First-principles data

At the r2SCAN meta-GGA level, the phosphorus interstitial (P$_{i}$) in gallium nitride (remark: the guest may have taken a host atom's site) shows a shortest P–N separation, defect charge +5 of 1.67 Å.